Simulation summary

Compound; Space group; Method; Heat of formation [eV/atom]
rhombohedral BaZn2Al intermetallic; R-3m, rhombohedral; LDA; -0.17
tetragonal AlZn intermetallic; I41/amd, tetragonal; r²SCAN; 0.05